Computed values

DFT (PBEsol) gives a substitutional Ag impurity at the Cu site in rhombohedral BaPdCuSi in R3m (with 12.5% silver) a density of states within about 0.4 eV of the Fermi level of 0.493 states/eV per atom. HSE06 hybrid DFT predicts that HfRuCoAl in F-43m has a density of states within about 0.4 eV of the Fermi level of 0.029 states/eV per atom. mBEEF predicts that a substitutional Cr impurity at the Au site in L12 AuCu3 (sublattice concentration 1/8) has a density of states within about 0.4 eV of the Fermi level of 0.278 states/eV per atom, a spin polarisation near the Fermi level of -1.91 % and a largest spin moment on one atom of 3.670 μB. HISS predicts that tetragonal Mg2Rh5GaB2 in P4/mbm has a density of states within about 0.4 eV of the Fermi level of 0.200 states/eV per atom.